P substituting for Si in plane 4 (site 7, 4 Si neighbors) at the a-Ti$_{0.50}$Si$_{0.50}$/Si interface, wide sample 5 was studied in r2SCAN, where its volume added by the dopant equals -2.07 Å³, its energy left once the dopant is taken out equals 0.0010 eV and its volume change left once the dopant is taken out, in size equals 0.083 Å³. a Σ13(320) boundary in copper with carbon occupying interstice 2 and sulfur replacing the host atom at the loose site was studied in r2SCAN, where its excess volume equals 1.13 Å and its specific resistance equals 0.955 fΩ m². the (110) twist grain boundary (Σ = 3) of Cu containing substitutional solutes, O on the spacious site and S on the confined site was studied in r2SCAN (VASP, on a learned potential's structure, cutoff ev: 450, mesh ang: 32), where its segregation energy per defect equals -0.57 eV. Within HSE06 + spin-orbit coupling, the B-doped a-Ti$_{0.50}$Si$_{0.50}$/Si contact (sample 17, dopant on Si site 10 in the film, coordination 6 Ti + 1 Si) is found to have a segregation energy from the bulk of -0.98 eV and a shift of the electron barrier of 0.02 eV.